Formula, Symmetry, Case, Functional, Remark, Result
the reaction Rh(MeCp)* + O* → Rh* + cyclo[C(CH3)(O)CHCHCHCH]* on Rh(100), -, -, rev-vdW-DF2, "this method puts whole depositions too far uphill; a ligand is bound by another atom than usual; an adsorbate's ring lies on the surface, and has nearly left its metal", reaction energy at infinite separation of the adsorbed species 0.56 eV
rutile SnO₂, "P4₂/mnm, No. 136", "cobalt at the tin position, charge +1, spin 1, about C2v symmetry, nucleus: Sn with 6 O at 2.05 to 2.11 Å, 3.7 Å from the atom with the most spin, mean of 4 alike", PBEsol on HSE06 geometries, the ground state is unsure; another electronic state than HSE06's; not a gapped ground state in this method; the isotropic part lacks core polarization, isotropic component of the tin-119 hyperfine tensor 9.95 MHz; ¹¹⁹Sn dipolar hyperfine coupling T (A∥ = a_iso + 2T) -0.22 MHz
amorphous oxide with a metal composition of In:Ga:Zn = 2:1:1, -, "O atom (bonded to 3 In and 1 Ga; 3.90 Å from the defect) at interstitial H (charge -1; as a hydroxyl; nearest metals Ga at 2.4 Å, In at 2.5 Å, Ga at 2.7 Å, Zn at 2.7 Å and In at 2.7 Å)", r2SCAN meta-GGA, "such values missed their lab check; a learned potential made the glass; metals trap two of the electrons, and in HSE06 such forms are almost never as stable as charge +1; includes a lasting rearrangement of the glass", electric quadrupole coupling constant C_Q of the O-17 nucleus 1.46 MHz; η (EFG) 0.46
a free-standing (001) film of 6 cation layers cut from tetragonal (P42/nmc) ZrO2, -, "indexed on a 3.6 × 3.6 × 5.2 Å cell, with 1 × (O added as a peroxide) on each face per 26 Å² cell", LDA on r²SCAN+rVV10 geometries, not checked against measurements; the bare film is only metastable, "peroxide formation energy per added O, referenced to the clean slab and O₂ (negative = exothermic) -0.458 eV"
Al8SbAs7, F-43m, "O on Sb's site, an ordered alloy", r2SCAN meta-GGA, this charge state isn't settled, Bader charge of the O atom in charge state +1 -1.78 e; Bader charge of the O atom in charge state -1 -1.82 e
anti-aligned GeI₂ bilayer in the AbC AcB registry, -, "sites lettered from the bottom, anions in capitals", HSE06-D3(BJ) on r²SCAN+rVV10 geometries, not checked against measurements, ΔV (top vacuum − bottom vacuum) 5.1 mV
a-InGaO (In:Ga = 1:5), -, "O atom (neighbours Ga at 1.87 Å (which has 4 O), Ga at 1.97 Å (4 O), In at 2.27 Å (5 O), In at 2.47 Å (6 O); 1.48 Å from the defect) at an O vacancy (charge +2; the missing O was bonded to 3 Ga; nearest metals Ga at 1.6 Å, Ga at 2.0 Å, Ga at 2.1 Å, In at 2.9 Å and Ga at 3.6 Å)", LAK with a full core hole on r²SCAN geometries, such values missed their lab check; a learned potential made the glass, O K-edge NEXAFS onset shift referenced to the same atom without the defect 0.31 eV; shift of the intensity-weighted mean energy of the O K-edge absorption vs. the same atom with the defect absent -0.35 eV
bare Ir(111), -, "band of the C-H stretch of CH bonded to two C and Ir (2 modes per cell) at the reacting site after the step Pt(MeCp)Me3 → Pt(MeCp)Me2* + Me*, 1.0 nm² cell", GGA-PBEsol, "not checked against measurements; other bonds also changed, which the equation doesn't show; the product may have lower forms", per-cell infrared absorption intensity for light polarized normal to the surface 0.3 km/mol
a-InGaO (In:Ga = 1:2), -, "O atom (bonded to 3 Ga at 1.89 to 1.93 Å), defect-free, quenched sample 4", r2SCAN meta-GGA, such values missed their lab check; a learned potential made the glass, electric quadrupole coupling constant C_Q of the O-17 nucleus 6.17 MHz; η (EFG) 0.59
4H-SiC, -, "chlorine-scandium pair (Cl_C–Sc_Si), 4H polytype, charge +1, spin 1/2, on the quasi-cubic site of C and the quasi-cubic site of Si, about Cs symmetry, nucleus: Si with 4 C at 1.87 to 1.90 Å, 3.15 Å from the atom with the most spin, mean of 2 alike", HSE06 hybrid DFT, -, site spin magnetisation (Voronoi-cell integration) 0.018 electrons; s-orbital spin population in the atom's PAW sphere 0.003 electrons; N_p↑ − N_p↓ in the atom's PAW sphere 0.003 electrons; d-projected spin magnetization within the atom's PAW sphere 0.003 electrons
polar o-Hf₀.₅Zr₀.₅O₂ with 6.25% of the cations replaced by Ag and 4.69% of the O sites left vacant as compensation, -, "stress-free, one quasi-random Hf15Zr15Ag2O61 cell, uniform polarization reversal through the tetragonal structure", r2SCAN meta-GGA, the same calculation in r2SCAN+rVV10 missed its lab check; the tetragonal structure is distorted; real films switch at far lower fields, "theoretical intrinsic coercivity from the steepest slope of the polarization-reversal path, forward 8.6 MV/cm; backward-switching intrinsic E_c, from the steepest gradient of the energy–polarization path 18.8 MV/cm"
near-interface H interstitial in Al₂O₃/Ge(001), -, "0.3 Å into the Ge from interface 2, the lower (001) face of Ge against Al2O3, bonded to 1 O at charge +1, bonded to 1 O at charge -1", HISS, "one site in one model; shallow levels aren't counted; the H stays a proton, with its electrons on the stack's own atoms; its depth differs with its charge", stable charge state at the Ge VBM 1 e; thermodynamically stable charge state for E_F at the Ge CBM -1 e
the reaction MoBr4* → MoBr3* + Br* on Si-terminated tetragonal MoSi2(112) precovered with 6.5 Br per nm², -, 1.24 nm² cell, optB88-vdW//rev-vdW-DF2, "the same calculation in rev-vdW-DF2 missed its lab check on clean surfaces' barriers; the layer has a lower arrangement that the search missed; the saddle has no imaginary mode on a rigid slab; the surface itself rearranges; the layer rearranges into a higher form than its reference, and a lower one may exist; getting through the layer probably has a higher barrier", energy of the activated complex relative to the reactant in the gas phase 1.11 eV
"fluorinated monoclinic HfO2(001), with 7.6 bridging F per nm², then modified (added HF: 0.9 per nm²)", -, "recoil ejection of H from the surface, kick along the outward normal to the H atom, which has 1 H-O bond to the surface and lies 0.04 Å below the highest atom, 1.06 nm² cell at 0 K, one trajectory after a recoil of 5.681 eV", r²SCAN molecular dynamics, -, instantaneous E_k of H in the surface-normal direction at 1.79 fs 3.23 eV; instantaneous E_k of H in the surface-normal direction at 4.52 fs 1.04 eV; instantaneous E_k of H in the surface-normal direction at 9.25 fs 0.37 eV; instantaneous E_k of H in the surface-normal direction at 16.17 fs 0.23 eV
wurtzite ZnO with Li on 16.7% of the cation sites and Sc on 16.7% of the cation sites, -, "stress-free, one quasi-random Zn32Li8Sc8O48 cell, uniform polarization reversal through the layered hexagonal structure", GGA-PBEsol, the same calculation in r2SCAN+rVV10 missed its lab check; real films switch at far lower fields, "theoretical intrinsic coercivity from the steepest slope of the polarization-reversal path, forward 6.2 MV/cm; backward-switching intrinsic E_c, from the steepest gradient of the energy–polarization path 5.1 MV/cm"
zincblende BN, -, "nickel at the boron position, net spin 2 μB at charge -1 and 1 μB at charge -2", HSE06 hybrid DFT, such values missed their lab check, "reorganisation energy λ for q = -1, starting at the q = -2 equilibrium geometry 0.45 eV; mean number of phonons emitted (Huang–Rhys factor) on relaxing in charge state -1 from the charge -2 geometry 4.8; effective vibrational energy ħΩ of the charge -1 state along the -1/-2 configuration coordinate 78 meV; reorganisation energy λ for q = -2, starting at the q = -1 equilibrium geometry 0.43 eV; mean number of phonons emitted (Huang–Rhys factor) on relaxing in charge state -2 from the charge -1 geometry 4.6; effective vibrational energy ħΩ of the charge -2 state along the -1/-2 configuration coordinate 76 meV"